DFT results

BaGeF (R-3m); HSE06; formation energy from the elements -2.25 eV atom⁻¹
alpha-PbO2 (Pbcn), under uniaxial strain of +0.5% in the [100] direction; r2SCAN; longest center-to-vertex distance in the O coordination polyhedron 2.237 Å; mean lateral strain ε_lat -0.229 %
CoCu5 (P4/mmm), lattice fixed to that of CoPt5; r²SCAN+rVV10; magnetic moment 0.34 Bohr magnetons per atom
V9TiRe2 (Cmmm); optB88-vdW; DOS near EF (about ±0.4 eV) 1.262 states/eV per atom
Sr2H4SeS3 (Cm); r²SCAN+D3(BJ); harmonic mean of the directional hole effective masses 0.913 m0; highest phonon frequency at q = 0 for the cell used in the calculation 2684 cm^-1; E_mix (ref. SrH2S2 and SrH2Se2, both P-3m1) 1.274 meV atom⁻¹
BaAg2Sn3 (P6/mmm); HSEsol; elastic stiffness coefficient c33 115.1 GPa; elastic stiffness coefficient c44 13.04 GPa; Poisson's ratio (Voigt–Reuss–Hill average) 0.329; longitudinal acoustic velocity (polycrystalline average) 3.384 km s⁻¹; speed of sound (shear waves, polycrystal) 1.707 km s⁻¹; Debye temperature from elastic constants 192.4 K
NbNiCuAl (P63mc); PET-OMat-S (machine-learned potential); bulk modulus B 158 GPa
SrPbSSe (P4/mmm); PET-OMat-S (machine-learned potential) (remark: without LO-TO splitting); ω_max(Γ) 177 cm^-1
V2Rh3 (Immm), 12 GPa; r²SCAN+SOC; V/N 13.0 Å3/atom
Pd2Au2Sn (I4/mmm); HSE06; theoretical energy gap 0.00 eV
W5Mo3 (Pm); EAM (force field); V/N 16.6 Å3/atom
ZnGa2SnN4 (I-42m); LDA; V/N 12.2 Å3/atom
RbPS3 (Immm); PBEsol (remark: without LO-TO splitting); ω_max(Γ) 650 cm^-1
hexagonal LiZnSb; PET-OMat-S+D3(BJ) (machine-learned potential); formation energy from the elements -0.37 eV atom⁻¹
MgC2 (C2/m); HSEsol; theoretical minimum vertical band gap 4.788 eV
Au2InAlTe4 (I-4); PET-OMat-S+D3(BJ) (machine-learned potential); formation energy from the elements -0.17 eV atom⁻¹
Rb2Au2HfS4 (C222); PBEsol; bulk modulus B 32 GPa
C40 VSi2; r2SCAN (remark: without LO-TO splitting); ω_max(Γ) 429 cm^-1
Be2C3 (Pnnm); LDA; V/N 7.9 Å3/atom
CaMgTl2Cl6 (R-3); PBEsol; static relative permittivity 16.6
La2CrMoO8 (C2), under uniaxial strain of +3% in the [001] direction; PBEsol; longest center-to-vertex distance in the Mo coordination polyhedron 1.784 Å; mean lateral strain ε_lat -0.914 %
Nb4Ni4SiGe3 (I4mm); SevenNet-0 (machine-learned potential); lowest ω_opt(Γ) (< 0 if imaginary) 56.86 cm^-1
MgGaAl (I4mm); PBEsol (remark: without LO-TO splitting); ω_max(Γ) 244 cm^-1
CaSrNF (R3m); HSE06; formation energy from the elements -1.90 eV atom⁻¹
Sc3Pd2Ni (P4/mmm), under uniaxial strain of -3% in the [110] direction; r²SCAN+SOC; theoretical energy gap 0.00 eV
K3HF2 (Immm); r2SCAN; calculated density 2.190 g/cm³; mean NN distance 2.666 Å; a 3.824 Å; b-axis length 5.398 Å; c-axis lattice parameter 11.48 Å; ⟨dNN⟩ (K site, 6-fold coordination) 2.704 Å
GaSCl (P2_1/m); LDA (remark: without LO-TO splitting); ω_max(Γ) 432 cm^-1
LaPtTe (P-6m2); AM05+SOC; formation energy from the elements -1.11 eV atom⁻¹
CdZn4Se4Te (Imm2), 2 GPa; MACE-MPA-0+D3(BJ) (machine-learned potential); lowest ω_opt(Γ) (< 0 if imaginary) 16.97 cm^-1
Cs2AgCl (P4/mmm); HSE06; theoretical minimum vertical band gap 1.783 eV
W3TaRh2 (Fmm2); PET-MAD-S 1.6 (machine-learned potential); formation energy from the elements 0.02 eV atom⁻¹
WFe5 (P-62m); r2SCAN; DOS near EF (about ±0.2 eV) 1.106 states/eV per atom; isotropic shear modulus μ (Hill approximation) 160.6 GPa; Young's modulus (Voigt–Reuss–Hill average) 411.8 GPa; elastic stiffness coefficient c11 523.9 GPa; elastic stiffness coefficient c12 247.2 GPa; elastic stiffness coefficient c13 171.9 GPa